With r2SCAN, we obtain for the (001) surface plane of CrGaSe3 [Pnma] a meta-GGA (r2SCAN) adsorption energy for *H of 0.72 eV, a DFT-r2SCAN CH3 adsorption energy of 1.27 eV and a r2SCAN adsorption energy of H relative to that of CH3 of -0.55 eV.
With r2SCAN, we obtain for the (121) surface plane of Sn4Ag4Nd3 [Immm] a meta-GGA (r2SCAN) adsorption energy for *H of -0.24 eV, a meta-GGA (r2SCAN) adsorption energy for *Cl of -1.95 eV and a hydrogen adsorption energy minus chlorine adsorption energy with the r2SCAN meta-GGA functional of 1.71 eV.
With r2SCAN, we obtain for the (110) surface plane of uranium [Cmcm] a meta-GGA (r2SCAN) adsorption energy for *H of -0.59 eV, a meta-GGA (r2SCAN) adsorption energy for *S of -2.965 eV and a hydrogen adsorption energy minus sulfur adsorption energy with the r2SCAN meta-GGA functional of 2.38 eV.
Calculations on Ga5Pt3Pr2 [Ibam] with r2SCAN yield a meta-GGA (r2SCAN) adsorption energy for *H of -0.26 eV, a meta-GGA (r2SCAN) adsorption energy for *S of -2.004 eV and a hydrogen adsorption energy minus sulfur adsorption energy with the r2SCAN meta-GGA functional of 1.75 eV.